First-principles data

aqueous cleavage of the Si-O bond of Si(OH)-O at a corner of the cube Si8O12, whose other corners bear H (a cluster model of SiO2) by acid hydrolysis with H3O⁺, associative pathway, 3 additional explicit waters, etchant concentration 1 mol/L / LC-ωPBE-D3(BJ)/SMD//B3LYP-D4 (remark: this method missed its lab check; probably too high, as the hydronium must stay beside the bond) / ΔG‡ at 25 °C (maximum rise in G from the reactants or any prior minimum): 98.2 kJ mol⁻¹ / log10(k_Eyring/s⁻¹) per bond at 25 °C with 1 mol/L etchant: -4.4
clean W(110), C atom (bonded to 3 C, and to W of the surface) of intact adsorbed (2,4-dimethylpentadienyl)(ethylcyclopentadienyl)ruthenium, θ = 0.88 nm⁻² / PBEsol ΔSCF on r2SCAN+rVV10 geometries (remark: its lab check passed, but had no case like this; partly dissociated, with a bond stretched by over 18%) / C 1s binding energy (referenced to the Fermi level, calibrated to one measured line): 284.31 eV
alpha-quartz SiO2 (P3221), Ga on Si's site next to interstitial Li, charge +1, spin 1/2, about C1 symmetry, nucleus: O with 1 Si at 1.61 Å, 1 Ga at 1.81 Å and 1 Li at 1.94 Å, 3.02 Å from the atom with the most spin / PBEsol on HSE06 geometries (remark: HSE06, which gave the structure, may spread the hole too far) / Fermi contact hyperfine coupling a_iso of ¹⁷O: -0.24 MHz / A_dip(¹⁷O) (A∥ = A_iso + 2A_dip): -7.25 MHz / CQ(¹⁷O): -4.76 MHz / atomic spin population (Voronoi partitioning): 0.045 electrons
HfO2/SiO2 on strained Si0.75Ge0.25(001) lattice-matched in plane to Si, added C atom (bonded to 3 H at 1.08 to 1.09 Å and 1 Si at 1.86 Å; 0.3 Å into the amorphous SiO2 from the Si0.75Ge0.25/SiO2 interface at the channel's upper face) at a Si dangling bond (backed by one Ge, one O and one Si) with added CH3 (charge 0; 0.2 Å into the amorphous SiO2 from the Si0.75Ge0.25/SiO2 interface at the channel's upper face) in a stack / r2SCAN ΔSCF on HSE06 geometries (remark: atoms' shifts narrowly missed their lab check; one small model of the interface; the alloy is an ordered stand-in) / C 1s line position on the binding-energy scale (Si0.75Ge0.25 VBM at zero, calibrated to one measured line): 283.52 eV
one Pd atom filling a single Al vacancy 2.1 Å beneath the Al/Co-terminated (110) facet of CoAl / rev-vdW-DF2 (remark: magnetic, but relaxed without spin) / vertical position of Pd above the clean surface's outermost atoms: -2.09 angstrom / displacement Δr of Pd from its nominal lattice site: 0.03 angstrom / distance from the palladium atom to its nearest cobalt neighbor: 2.46 angstrom / distance from the palladium atom to its nearest aluminum neighbor: 2.81 angstrom / Bader charge of the palladium atom: -0.68 e / largest atomic displacement in the host lattice: 0.12 angstrom
amorphous In-Ga-Zn-O (In:Ga:Zn = 1:3:2), O atom (bonded to 1 In, 1 Ga and 2 Zn; 3.36 Å from the defect) at an O vacancy (charge 0; the missing O was bonded to 1 In and 2 Ga; nearest metals Ga at 1.8 Å, In at 1.8 Å, Ga at 2.8 Å, Ga at 3.3 Å and Zn at 3.3 Å) / r2SCAN (remark: such values missed their lab check; a learned potential made the glass) / ¹⁷O quadrupolar coupling constant C_Q: -2.88 MHz / quadrupolar asymmetry parameter ηQ: 0.52
IrSi (Pnma), interstitial Zn / r2SCAN / net Bader charge of zinc: 0.27 e / μ(Zn): 0 μB / defect relaxation volume: 14.5 Å3 / shortest Zn-Si interatomic distance: 2.27 angstrom / shortest Zn-Ir interatomic distance: 2.49 angstrom
clean Al(111), ordered monolayer of the phosphonic acid C8H19O3P (R-PO(OH)2 → RPO3H* + ½ H2, R = octyl), 4.15 × 10¹⁴ molecules/cm², 2 per cell / r2SCAN+rVV10 on rev-vdW-DF2 geometries (remark: not checked against measurements; a thicker slab binds a little more weakly) / energy of reaction per attached molecule starting from the unfunctionalised substrate and the gas (negative if downhill): -3.06 eV